compound & system & theory & remark & calculated band gap (counting any defect levels) [eV] \\
\hline
wurtzite AlN with In on 12.5% of the cation sites and Gd on 12.5% of the cation sites & stress-free, one quasi-random Al36In6Gd6N48 cell & HSE06 on r2SCAN+rVV10 geometries & this method missed its lab check; 4f levels left out & 3.79 \\